{"compound": "polar orthorhombic (Pca21) ZrO2", "system": "single-domain (111) epitaxial film at -1% in-plane biaxial strain, 1 ∥ long axis, 3 ∥ polarization defined relative to the fluorite phase", "method": "LDA", "remark": "not checked against measurements", "elastic constant C44 [GPa]": 89, "elastic constant C55 [GPa]": 99, "elastic constant C66 [GPa]": 137}
{"compound": "Si-doped polar orthorhombic HfO2 (Pca2₁) with Si on 3.12% of cation sites", "system": "cell and ions relaxed to zero stress, single Hf31SiO64 SQS cell, single-domain state, 1 along the long axis, 3 along P measured from the fluorite phase", "method": "PBEsol", "remark": "not checked against measurements", "elastic constant C44 [GPa]": 85, "elastic constant C55 [GPa]": 77, "elastic constant C66 [GPa]": 117}
{"compound": "Sr-doped polar orthorhombic ZrO2 (Pca2₁) with Sr on 3.12% of cation sites and charge-compensating vacancies on 1.56% of O sites", "system": "biaxially strained (+1%) (111) film, one Zr31SrO63 special quasi-random supercell, monodomain state, direction 1 the long axis and direction 3 the polar axis, with P measured from fluorite", "method": "PBEsol", "remark": "not checked against measurements", "elastic constant C44 [GPa]": 75, "elastic constant C55 [GPa]": 69, "elastic constant C66 [GPa]": 100}
{"compound": "Pca2₁ ZrO2 with In on 3.12% and Ta on 3.12% of the cation sites", "system": "cell and ions relaxed to zero stress, single Zr30InTaO64 SQS cell, single-domain state, 1 along the long axis, 3 along P measured from the fluorite phase", "method": "LDA", "remark": "not checked against measurements", "elastic constant C44 [GPa]": 86, "elastic constant C55 [GPa]": 92, "elastic constant C66 [GPa]": 129}
{"compound": "polar orthorhombic (Pca2_1) ZrO2, Al on 12.5% of cation sites, Ti on 6.25% of cation sites, compensating O vacancies on 3.12% of O sites", "system": "cell and ions relaxed to zero stress, single Zr26Al4Ti2O62 SQS cell, single-domain state, 1 along the long axis, 3 along P measured from the fluorite phase", "method": "r2SCAN", "remark": "not checked against measurements", "elastic constant C44 [GPa]": 68, "elastic constant C55 [GPa]": 39, "elastic constant C66 [GPa]": 75}
{"compound": "Sc-doped polar orthorhombic Hf0.5Zr0.5O2 (Pca2₁) with Sc on 6.25% of cation sites and charge-compensating vacancies on 1.56% of O sites", "system": "biaxially strained (-1%) (001) film, one Hf15Zr15Sc2O63 special quasi-random supercell, monodomain state, direction 1 the long axis and direction 3 the polar axis, with P measured from fluorite", "method": "PBEsol", "remark": "not checked against measurements", "elastic constant C44 [GPa]": 81, "elastic constant C55 [GPa]": 86, "elastic constant C66 [GPa]": 124}
{"compound": "Er-doped polar orthorhombic ZrO2 (Pca2₁) with Er on 6.25% of cation sites and charge-compensating vacancies on 1.56% of O sites", "system": "biaxially strained (+2%) (001) film, one Zr30Er2O63 special quasi-random supercell, monodomain state, direction 1 the long axis and direction 3 the polar axis, with P measured from fluorite", "method": "PBEsol", "remark": "not checked against measurements", "elastic constant C44 [GPa]": 72, "elastic constant C55 [GPa]": 57, "elastic constant C66 [GPa]": 86}
{"compound": "Pca2₁ ZrO2 with Ga on 3.12% and Ta on 3.12% of the cation sites", "system": "cell and ions relaxed to zero stress, single Zr30GaTaO64 SQS cell, single-domain state, 1 along the long axis, 3 along P measured from the fluorite phase", "method": "PBEsol", "remark": "not checked against measurements", "elastic constant C44 [GPa]": 78, "elastic constant C55 [GPa]": 79, "elastic constant C66 [GPa]": 114}